Computed values

* Sb2AsTe (space group C2/m), +3% shear strain between [010] and [100]: r2SCAN-L D(E) averaged from about 0.4 eV below to about 0.4 eV above EF 0.573 states/eV per atom
* Sr2Mn3Sb2O2 (space group I4/mmm, #139), non-spin-polarized: r²SCAN D(E) averaged from about 0.4 eV below to about 0.4 eV above EF 1.034 states/eV per atom, total energy relative to the ferromagnetically initialized calculation 1798 meV per Mn atom
* Sc6Zn6SnPb2 (space group C2/m): r²SCAN D(E) averaged from about 0.4 eV below to about 0.4 eV above EF 0.683 states/eV per atom
* Mo4Rh8Co3Ni (space group Cm, #8): r2SCAN+rVV10 D(E) averaged from about 0.4 eV below to about 0.4 eV above EF 0.702 states/eV per atom, spin polarisation near the Fermi level -1.10 %, largest atomic spin magnetic moment 1.673 Bohr magnetons
* Sr2AgHgBi2 (space group P3m1, #156), (0001) in-plane biaxial strain of +1.5%, no out-of-plane cell relaxation: r2SCAN+rVV10+SOC D(E) averaged from about 0.4 eV below to about 0.4 eV above EF 0.240 states/eV per atom
* Nb4Te5S3 (space group Cm, #8): HSE06 D(E) averaged from about 0.4 eV below to about 0.4 eV above EF 0.498 states/eV per atom
* FeCo2B (space group Pnma), +1% biaxial strain in the (100) plane: r²SCAN D(E) averaged from about 0.4 eV below to about 0.4 eV above EF 0.664 states/eV per atom, spin polarisation near the Fermi level -58.80 %, largest atomic spin magnetic moment 2.751 Bohr magnetons
* Cu2ZnGeTe4 (space group Ama2, #40): r²SCAN D(E) averaged from about 0.4 eV below to about 0.4 eV above EF 0.347 states/eV per atom, total-energy difference E − E(ordered I-4) 56.99 meV atom⁻¹
* Mo3VS8 (space group P-6m2, #187), (0001) in-plane biaxial strain of +1.5%, no out-of-plane cell relaxation: vdW-DF2 D(E) averaged from about 0.4 eV below to about 0.4 eV above EF 0.161 states/eV per atom, spin polarisation near the Fermi level -16.18 %, largest atomic spin magnetic moment 1.120 Bohr magnetons, energy difference ΔE with respect to the unstrained lattice 5.931 meV atom⁻¹, mean in-plane normal stress in the tension-positive convention 3.037 GPa
* La3Pt3Bi4 (space group I-43d, #220), +1% equibiaxial strain in (001): PBEsol D(E) averaged from about 0.4 eV below to about 0.4 eV above EF 0.789 states/eV per atom, energy difference ΔE with respect to the unstrained lattice 1.699 meV atom⁻¹, mean in-plane normal stress in the tension-positive convention 1.075 GPa
* Zr2NiSi (space group P-1, #2): vdW-DF2 D(E) averaged from about 0.4 eV below to about 0.4 eV above EF 0.902 states/eV per atom
* Ag7AuIn2Sb (space group Cm, #8): r2SCAN+SOC D(E) averaged from about 0.4 eV below to about 0.4 eV above EF 0.287 states/eV per atom
* Sn2P3O10 (space group Cm, #8): LDA D(E) averaged from about 0.4 eV below to about 0.4 eV above EF 0.233 states/eV per atom
* ZrTi3B2 (space group P-1, #2): vdW-DF-cx D(E) averaged from about 0.4 eV below to about 0.4 eV above EF 0.800 states/eV per atom
* Ba5YC6 (space group C2/m, #12): LDA D(E) averaged from about 0.4 eV below to about 0.4 eV above EF 1.110 states/eV per atom
* TaCu6Al5 (space group Cmmm, #65), +1.6% equibiaxial strain in (001): PBEsol D(E) averaged from about 0.4 eV below to about 0.4 eV above EF 0.403 states/eV per atom, energy difference ΔE with respect to the unstrained lattice 1.592 meV atom⁻¹, mean in-plane normal stress in the tension-positive convention 0.868 GPa